Simulation summary

r²SCAN ΔSCF on r²SCAN+rVV10 geometries gives a surface O atom (bonded to 2 Ta, and to Hf of the adsorbate; 1.7 Å below the adsorbate-free surface's top heavy atom) beside the adsorbed product of the step O-Hf(NEtMe)3* + H2O → O-Hf(NEtMe)2(OH)* + HNEtMe (earlier: Hf(NEtMe)4 binds at O-H and loses NEtMe as HNEtMe) on amorphous Ta$_2$O$_5$ surface at a coverage of 4.7 OH per nm² (adsorbed at an areal density of 0.79/nm²) (remark: its lab check passed, but had no case like this; one small patch, and a learned potential made the glass; the surface is metastable, as it has a lower form; the product may have lower forms) a core-level O 1s binding energy (from the vacuum level of the adsorbate-free surface, calibrated to one measured line) of 535.13 eV, a core-level O 1s binding-energy shift (relative to the substrate's own line) of -0.11 eV, an initial-state part of the O 1s shift (relative to the substrate's own line) of -0.23 eV and a final-state (screening) part of the O 1s shift (relative to the substrate's own line) of 0.12 eV.
RPBE ΔSCF on r²SCAN+rVV10 geometries gives an O atom (in ClMoO2; bonded to Mo, and to 2 Ni of the surface) of reacted MoO2Cl2 (split into ClMoO2 (on Ni) and Cl (on Ni)) on bare Ni(111) (coverage 1.20 per nm²) (remark: its lab check passed, but had no case like this; other products may be lower) a core-level O 1s binding energy (from the Fermi level, calibrated to one measured line) of 530.32 eV.